Relaxed structures from a DFT study of S on Te's site at the perfect screw dislocation in ZnTe (F-43m)

They can include metastable forms and reference structures, such as a clean host or a free molecule. Learned potentials proposed many of the starting structures, and made any amorphous part.

The defect in the dipole's cell (STe287Zn288, charge +2, net moment 0.2 μB), relaxed in r2SCAN:
576
Lattice="22.9788 -21.1906 2.1604 22.2197 21.1906 -2.162 0 0 17.2967" pbc="T T T"
Zn 32.456 11.059 -1.014
Te 14.893 10.084 -0.888
Te 29.937 10.225 -0.797
Zn 17.39 10.975 -0.721
Te 17.386 13.624 -0.735
Zn 27.399 14.602 -0.67
Te 19.935 6.574 -0.578
Te 27.444 6.682 -0.593
Te 22.417 10.139 -0.616
Zn 24.908 11.052 -0.637
Te 24.904 13.7 -0.59
Zn 19.878 14.514 -0.594
Zn 22.421 7.492 -0.54
Te 19.859 17.16 -0.451
Zn 19.959 3.926 -0.384
Zn 22.335 18.081 -0.399
Te 22.214 20.724 -0.119
Zn 17.659 0.373 0.047
Zn 25.097 0.473 0.021
Te 15.215 -0.555 0.14
Te 30.087 -0.408 0.078
Zn 22.73 -3.109 0.334
Te 6.098 3.156 0.343
Te 27.781 -3.933 0.435
Zn 30.294 -3.083 0.533
Zn 38.747 3.837 0.533
Zn 15.239 -3.172 0.56
Zn 8.547 4.101 0.643
Te 8.591 6.723 0.763
Te 32.836 -7.486 0.852
Zn 35.71 0.459 0.919
Te 36.177 3.075 0.907
Zn 12.755 -6.67 0.969
Te 12.751 -4.038 0.968
Zn 33.726 7.535 1.041
Te 11.117 10.143 1.014
Zn 35.359 -6.682 1.138
Te 35.377 -4.038 1.107
Zn 11.123 7.492 1.121
Te 33.719 10.176 1.118
Zn 13.632 10.975 1.243
Te 10.232 -7.483 1.254
Te 13.686 2.947 1.403
Zn 31.149 4.119 1.446
Te 16.163 6.53 1.434
Te 31.2 6.736 1.35
Zn 28.673 11.099 1.39
Zn 16.137 14.481 1.427
Zn 37.866 -3.152 1.504
Zn 7.665 -3.08 1.546
Te 18.655 10.088 1.455
Te 26.178 10.193 1.516
Zn 21.147 10.996 1.54
Te 28.675 13.745 1.463
Zn 16.171 3.867 1.628
Te 23.693 6.629 1.632
Zn 18.656 7.436 1.557
Zn 26.177 7.549 1.571
Te 21.144 13.646 1.565
Zn 23.633 14.559 1.585
Te 5.153 -3.936 1.658
Te 23.606 17.209 1.738
Te 21.245 3.057 1.812
Te 28.714 3.159 1.752
Zn 23.717 3.987 1.814
Te 37.862 -0.543 2.015
Te 7.413 -0.412 1.973
Zn 40.303 0.406 2.049
Zn 2.454 0.471 2.065
Te 18.924 -0.509 2.232
Te 26.37 -0.422 2.212
Zn 13.817 0.318 2.195
Zn 21.379 0.422 2.174
Zn 28.809 0.547 2.194
Zn 24.067 -17.211 2.449
Zn 9.675 0.696 2.449
Te 21.593 -18.146 2.467
Te 24.006 -3.978 2.517
Zn 18.983 -3.153 2.535
Zn 4.828 4.04 2.518
Te 24.055 -14.565 2.637
Zn 26.492 -3.068 2.557
Te 40.077 3.009 2.625
Zn 19.023 -13.767 2.718
Zn 26.54 -13.645 2.696
Zn 21.527 -10.196 2.727
Te 21.534 -7.542 2.695
Zn 24.023 -6.63 2.677
Te 16.507 -4.061 2.712
Te 19.036 -11.111 2.808
Te 26.552 -10.997 2.752
Te 29.063 -7.443 2.803
Zn 16.518 -6.702 2.832
Te 31.597 -3.91 2.781
Te 9.86 3.255 2.837
Te 16.526 -14.679 2.866
Zn 29.048 -10.095 2.882
Zn 14.022 -10.202 3.041
Zn 31.578 -6.58 2.97
Te 14.018 -7.56 3.098
Te 34.333 -0.477 3.141
Zn 35.025 4.052 3.128
Zn 11.505 -3.095 3.162
Zn 34.134 -3.137 3.226
Te 34.986 6.672 3.178
Te 36.612 -7.57 3.335
Te 12.39 6.577 3.338
Zn 32.453 11.068 3.324
Te 11.647 -0.501 3.415
Te 14.892 10.078 3.436
Zn 8.969 -6.573 3.463
Zn 12.431 3.924 3.454
Zn 29.926 7.595 3.54
Te 29.936 10.23 3.532
Te 8.976 -3.915 3.635
Te 32.457 3.319 3.6
Zn 14.903 7.428 3.559
Zn 17.395 10.947 3.605
Te 17.398 13.591 3.594
Te 39.107 -4.07 3.681
Te 19.933 6.575 3.743
Te 27.443 6.683 3.732
Te 22.416 10.138 3.706
Zn 24.908 11.052 3.686
Te 24.903 13.7 3.732
Zn 19.883 14.508 3.73
Zn 27.399 14.602 3.653
Zn 22.421 7.491 3.782
Zn 41.581 -3.157 3.885
Zn 3.87 -3.069 3.86
Zn 32.27 0.778 3.905
Te 17.483 3 3.853
Zn 19.959 3.928 3.938
Zn 27.446 4.047 3.903
Te 19.866 17.154 3.871
Zn 22.341 18.079 3.926
Te 24.985 3.107 3.999
Te 41.515 -0.514 4.199
Te 3.717 -0.425 4.19
Zn 6.155 0.542 4.19
Te 22.239 20.721 4.225
Zn 36.591 0.335 4.312
Zn 43.969 0.421 4.251
Zn 25.099 0.473 4.337
Te 22.642 -0.463 4.362
Te 30.06 -0.406 4.421
Zn 17.659 0.374 4.37
Te 15.215 -0.554 4.463
Te 25.34 -18.085 4.587
Zn 20.334 -17.255 4.669
Te 20.253 -4.023 4.707
Zn 22.732 -3.107 4.656
Te 6.096 3.156 4.667
Zn 22.796 -13.694 4.812
Te 27.775 -3.93 4.762
Te 20.31 -14.609 4.858
Te 27.807 -14.511 4.859
Te 22.798 -11.045 4.885
Zn 25.288 -10.135 4.906
Te 25.292 -7.484 4.855
Zn 20.272 -6.672 4.856
Zn 27.787 -6.587 4.938
Zn 15.239 -3.171 4.885
Zn 30.289 -3.085 4.878
Zn 38.771 3.882 4.86
Zn 17.787 -10.22 4.987
Te 17.784 -7.573 4.981
Zn 8.546 4.099 4.968
Zn 15.299 -13.736 5.069
Zn 30.294 -13.609 5.061
Te 30.31 -10.969 5.068
Te 36.292 2.954 5.11
Te 8.589 6.721 5.088
Te 15.286 -11.09 5.172
Te 32.832 -7.492 5.178
Zn 32.829 -10.146 5.295
Zn 12.756 -6.667 5.296
Te 12.751 -4.035 5.294
Te 11.114 10.138 5.339
Te 35.351 -4.031 5.447
Zn 11.121 7.489 5.446
Zn 33.724 7.541 5.389
Zn 35.352 -6.67 5.462
Te 33.719 10.179 5.454
Te 10.231 -7.476 5.584
Zn 13.629 10.971 5.566
Te 13.684 2.945 5.728
Te 31.194 6.747 5.688
Zn 28.671 11.101 5.718
Zn 37.857 -3.192 5.842
Zn 31.143 4.131 5.8
Te 16.162 6.527 5.759
Te 18.656 10.08 5.786
Te 26.175 10.194 5.841
Te 28.674 13.746 5.789
Zn 16.139 14.44 5.75
Zn 7.665 -3.08 5.872
Zn 18.657 7.43 5.884
Zn 26.174 7.551 5.896
Zn 21.148 10.993 5.864
Te 21.146 13.642 5.89
Zn 23.634 14.557 5.909
Te 5.153 -3.936 5.982
Zn 16.171 3.865 5.953
Te 23.691 6.63 5.956
Te 21.243 3.058 6.135
Te 28.708 3.163 6.082
Zn 23.714 3.987 6.138
Te 23.607 17.207 6.065
Te 7.409 -0.412 6.299
Te 37.855 -0.594 6.365
Zn 40.284 0.368 6.407
Zn 2.473 0.474 6.397
Te 26.348 -0.423 6.539
Zn 13.816 0.318 6.52
Zn 21.379 0.422 6.495
Zn 28.781 0.549 6.526
Te 18.923 -0.51 6.555
Te 21.611 -18.135 6.794
Zn 24.082 -17.203 6.777
Te 24.001 -3.977 6.843
Zn 9.67 0.695 6.776
Zn 4.831 4.043 6.845
Zn 18.983 -3.153 6.858
Zn 26.487 -3.068 6.885
Te 40.08 2.992 6.947
Te 24.062 -14.558 6.962
Zn 19.044 -13.746 7.047
Zn 26.546 -13.642 7.021
Te 21.535 -7.536 7.022
Zn 24.023 -6.627 7.004
Te 16.507 -4.061 7.037
Te 19.043 -11.095 7.134
Te 26.552 -10.996 7.077
Zn 21.534 -10.187 7.054
Te 29.057 -7.448 7.128
Te 31.587 -3.923 7.11
Te 16.551 -14.65 7.189
Zn 29.047 -10.097 7.206
Zn 16.519 -6.703 7.156
Te 9.858 3.254 7.162
Zn 31.569 -6.584 7.295
Zn 14.024 -10.202 7.37
Te 14.019 -7.56 7.424
Te 34.269 -0.507 7.411
Zn 35.061 3.924 7.394
Zn 11.504 -3.095 7.488
Te 35.003 6.579 7.469
Zn 34.113 -3.104 7.601
Te 36.606 -7.576 7.657
Te 11.645 -0.501 7.74
Te 12.389 6.576 7.664
Zn 32.454 11.063 7.659
Zn 8.968 -6.573 7.794
Zn 12.43 3.923 7.779
Te 14.892 10.076 7.759
Te 32.468 3.268 7.912
Zn 14.903 7.427 7.883
Zn 29.921 7.6 7.872
Te 29.933 10.234 7.86
Zn 17.395 10.947 7.934
Te 17.397 13.588 7.93
Te 39.128 -4.121 7.985
Te 8.975 -3.915 7.962
Te 22.414 10.138 8.032
Zn 24.905 11.052 8.011
Zn 27.397 14.603 7.979
Te 19.932 6.574 8.071
Te 27.438 6.685 8.059
Zn 22.419 7.491 8.107
Te 24.902 13.7 8.058
Zn 19.883 14.503 8.055
Zn 41.584 -3.166 8.209
Zn 3.87 -3.07 8.185
Te 17.482 2.999 8.177
Zn 27.438 4.049 8.231
Te 19.867 17.147 8.197
Zn 32.267 0.717 8.267
Te 24.979 3.108 8.325
Zn 19.958 3.926 8.263
Zn 22.337 18.077 8.251
Te 41.522 -0.531 8.539
Te 3.717 -0.426 8.526
Zn 6.154 0.542 8.52
Zn 36.46 0.267 8.636
Zn 43.968 0.419 8.584
Te 22.221 20.717 8.565
Te 22.633 -0.464 8.689
Te 30.021 -0.413 8.748
Zn 17.659 0.372 8.694
Zn 25.088 0.474 8.666
Te 15.215 -0.556 8.788
Te 25.345 -18.083 8.917
Zn 20.332 -17.263 8.997
Te 20.249 -4.026 9.033
Zn 22.727 -3.108 8.982
Te 6.095 3.157 8.995
Zn 22.798 -13.696 9.138
Te 27.769 -3.935 9.089
Te 20.313 -14.614 9.184
Te 27.809 -14.509 9.186
Te 22.798 -11.047 9.212
Zn 25.289 -10.137 9.232
Te 25.291 -7.486 9.181
Zn 20.268 -6.674 9.182
Zn 15.239 -3.173 9.209
Zn 30.28 -3.08 9.199
Zn 38.762 3.856 9.18
Zn 17.781 -10.225 9.314
Te 17.78 -7.578 9.308
Zn 27.786 -6.589 9.265
Zn 8.545 4.101 9.294
Zn 15.294 -13.753 9.391
Zn 30.295 -13.609 9.386
Te 30.309 -10.97 9.393
Te 36.287 2.909 9.443
Te 8.589 6.723 9.414
Te 15.282 -11.105 9.498
Te 32.83 -7.497 9.5
Zn 32.827 -10.147 9.62
Zn 12.755 -6.67 9.623
Te 12.751 -4.038 9.619
Zn 33.748 7.479 9.692
Te 11.116 10.141 9.664
Zn 35.349 -6.676 9.791
Te 35.366 -4.049 9.773
Zn 11.122 7.491 9.771
Te 33.726 10.134 9.769
Te 10.231 -7.48 9.913
Zn 13.632 10.971 9.891
Te 31.201 6.731 10.003
Zn 28.667 11.104 10.043
Zn 37.889 -3.2 10.117
Te 13.685 2.945 10.053
Zn 31.153 4.115 10.094
Te 16.163 6.528 10.084
Te 18.655 10.083 10.117
Te 28.672 13.748 10.114
Zn 16.139 14.464 10.084
Zn 7.664 -3.079 10.197
Zn 18.656 7.433 10.21
Zn 26.171 7.552 10.222
Te 26.173 10.195 10.166
Zn 21.146 10.994 10.19
Te 21.144 13.642 10.218
Zn 23.632 14.557 10.235
Te 5.152 -3.936 10.307
Zn 16.171 3.866 10.277
Te 23.688 6.63 10.282
Te 28.709 3.162 10.401
Te 23.605 17.205 10.391
Te 21.24 3.056 10.462
Zn 23.71 3.987 10.464
Te 37.798 -0.668 10.631
Te 7.414 -0.412 10.623
Zn 40.197 0.313 10.72
Zn 2.456 0.47 10.729
Zn 13.818 0.318 10.844
Zn 21.376 0.421 10.823
Te 18.921 -0.512 10.881
Te 26.337 -0.426 10.868
Zn 28.766 0.549 10.851
Te 21.604 -18.139 11.126
Zn 24.076 -17.205 11.106
Zn 9.675 0.697 11.1
Te 23.997 -3.98 11.169
Zn 18.98 -3.155 11.184
Zn 26.482 -3.071 11.21
Zn 4.825 4.043 11.171
Te 24.062 -14.559 11.289
Zn 26.547 -13.64 11.348
Te 21.531 -7.541 11.347
Zn 24.02 -6.631 11.329
Te 40.048 2.959 11.278
Zn 19.036 -13.758 11.371
Te 26.557 -10.992 11.402
Zn 21.529 -10.192 11.379
Te 16.505 -4.066 11.362
Te 31.617 -3.895 11.425
Te 16.545 -14.67 11.511
Te 19.039 -11.105 11.459
Zn 29.053 -10.089 11.531
Te 29.07 -7.438 11.452
Zn 16.515 -6.708 11.482
Te 9.86 3.255 11.486
Zn 31.585 -6.56 11.614
Zn 14.019 -10.215 11.693
Te 14.016 -7.571 11.749
Zn 35.047 3.85 11.721
Zn 11.505 -3.095 11.812
Te 35.005 6.528 11.797
Zn 34.154 -3.064 11.912
Te 34.468 -0.466 11.903
Te 36.614 -7.58 11.98
Te 12.391 6.578 11.988
Zn 32.457 11.053 11.963
Zn 8.966 -6.571 12.117
Te 11.647 -0.501 12.064
Zn 12.432 3.925 12.103
Te 14.894 10.078 12.085
Te 32.454 3.229 12.213
Zn 14.905 7.429 12.208
Zn 29.924 7.594 12.184
Te 29.935 10.229 12.178
Te 39.115 -4.101 12.316
Te 8.975 -3.914 12.286
Zn 17.393 10.959 12.263
Zn 24.905 11.053 12.337
Te 17.394 13.603 12.262
Zn 27.396 14.603 12.304
Te 19.933 6.574 12.397
Te 27.439 6.684 12.381
Zn 22.419 7.491 12.433
Te 22.415 10.138 12.358
Te 24.902 13.7 12.383
Zn 19.88 14.512 12.381
Zn 41.57 -3.168 12.524
Zn 3.868 -3.072 12.51
Zn 32.309 0.659 12.536
Te 17.483 2.999 12.502
Zn 27.438 4.048 12.548
Te 19.855 17.155 12.525
Te 24.979 3.107 12.648
Zn 19.958 3.927 12.589
Zn 22.329 18.073 12.576
Te 3.722 -0.427 12.847
Zn 6.157 0.543 12.842
Te 41.454 -0.54 12.87
Zn 43.906 0.401 12.915
Te 22.224 20.716 12.869
Te 22.633 -0.466 13.017
Zn 17.659 0.373 13.02
Zn 25.087 0.474 12.997
Te 15.215 -0.556 13.113
Te 30.039 -0.416 13.056
Te 25.337 -18.085 13.246
Zn 20.298 -17.283 13.325
Zn 22.725 -3.11 13.308
Te 6.098 3.158 13.317
Te 20.247 -4.029 13.358
Te 27.773 -3.937 13.409
Te 20.301 -14.629 13.509
Te 27.809 -14.508 13.512
Zn 22.787 -13.705 13.462
Te 22.794 -11.054 13.535
Te 25.291 -7.489 13.504
Zn 20.265 -6.679 13.508
Zn 15.238 -3.174 13.533
Zn 30.283 -3.08 13.506
Zn 38.757 3.842 13.514
Zn 17.776 -10.236 13.639
Zn 25.285 -10.14 13.556
Te 17.777 -7.586 13.632
Zn 27.787 -6.591 13.585
Zn 8.548 4.104 13.617
Zn 15.285 -13.773 13.711
Zn 30.296 -13.602 13.711
Te 30.316 -10.961 13.717
Te 8.592 6.727 13.736
Te 15.277 -11.121 13.822
Te 32.85 -7.474 13.821
Zn 32.835 -10.129 13.941
Zn 12.754 -6.673 13.944
Te 12.751 -4.04 13.942
Zn 36.036 0.273 13.905
Te 36.24 2.956 13.882
Zn 33.741 7.495 13.988
Te 11.12 10.149 13.986
Zn 35.378 -6.657 14.111
Te 35.422 -4.02 14.075
Zn 11.124 7.498 14.093
Te 33.723 10.145 14.082
Te 10.231 -7.488 14.229
Zn 13.637 10.98 14.214
Te 31.202 6.728 14.315
Zn 37.899 -2.994 14.402
Te 13.686 2.946 14.376
Zn 31.149 4.112 14.387
Te 16.163 6.529 14.409
Te 18.656 10.085 14.44
Zn 28.671 11.1 14.364
Te 28.674 13.745 14.436
Zn 16.128 14.536 14.39
Zn 7.664 -3.078 14.52
Zn 18.656 7.434 14.535
Zn 26.174 7.551 14.545
Te 26.176 10.194 14.49
Zn 21.147 10.997 14.515
Te 21.144 13.646 14.542
Te 5.152 -3.936 14.632
Zn 16.172 3.867 14.602
Te 23.691 6.63 14.606
Zn 23.632 14.558 14.56
Te 28.71 3.157 14.719
Te 23.604 17.207 14.714
S 37.897 -0.737 14.782
Te 21.243 3.057 14.786
Zn 23.714 3.987 14.789
Te 7.414 -0.411 14.947
Zn 39.968 0.23 15.006
Zn 2.459 0.469 15.045
Zn 21.377 0.421 15.15
Te 18.922 -0.511 15.206
Te 26.354 -0.425 15.191
Zn 13.818 0.318 15.168
Zn 28.788 0.544 15.172
Zn 24.057 -17.214 15.431
Zn 9.675 0.698 15.422
Te 21.581 -18.153 15.451
Te 24.002 -3.98 15.492
Zn 18.98 -3.155 15.508
Zn 26.488 -3.071 15.531
Zn 4.827 4.041 15.492
Te 24.052 -14.568 15.614
Te 39.996 2.895 15.607
Zn 19.027 -13.77 15.695
Zn 26.538 -13.645 15.672
Te 26.554 -10.996 15.726
Zn 21.526 -10.198 15.702
Te 21.531 -7.545 15.67
Zn 24.02 -6.633 15.652
Te 16.506 -4.065 15.685
Te 31.62 -3.899 15.744
Te 16.532 -14.683 15.839
Te 19.035 -11.114 15.784
Te 29.071 -7.44 15.774
Zn 16.515 -6.708 15.805
Te 9.861 3.257 15.809
Zn 29.05 -10.091 15.854
Zn 31.587 -6.569 15.935
Zn 14.019 -10.214 16.012
Te 14.016 -7.57 16.071
Zn 11.504 -3.096 16.135
Te 34.465 -0.477 16.122
Zn 35.011 3.991 16.052
Te 34.986 6.627 16.132
Zn 34.167 -3.126 16.189
Te 36.619 -7.566 16.306
Te 12.392 6.581 16.31
Zn 8.968 -6.574 16.435
Te 11.647 -0.501 16.387
Zn 12.433 3.928 16.426
Te 32.445 3.279 16.535
Zn 14.905 7.433 16.531
Zn 29.929 7.59 16.504
Te 39.085 -4.012 16.618
Te 8.976 -3.916 16.607
Zn 32.302 0.719 16.725
Zn 3.868 -3.071 16.833
Te 17.483 3 16.826
Zn 41.566 -3.158 16.863
Zn 27.447 4.046 16.87
Te 24.986 3.107 16.972
Te 41.445 -0.515 17.122
Te 3.72 -0.427 17.167
Zn 43.911 0.408 17.202
Zn 6.156 0.542 17.164
Te 22.641 -0.464 17.339
Te 25.34 -18.087 17.563
Zn 20.259 -17.325 17.649
Te 20.251 -4.026 17.68
Te 20.281 -14.659 17.832
Te 27.808 -14.51 17.833
Zn 22.77 -13.721 17.786
Te 25.292 -7.491 17.827
Zn 20.269 -6.675 17.83
Te 22.788 -11.065 17.858
Zn 25.28 -10.145 17.879
Zn 27.789 -6.59 17.907
Zn 15.291 -13.751 18.038
Zn 30.295 -13.606 18.034
Te 30.312 -10.966 18.041
Zn 17.781 -10.226 17.961
Te 17.781 -7.578 17.955
Te 15.281 -11.103 18.145
Zn 32.831 -10.141 18.266
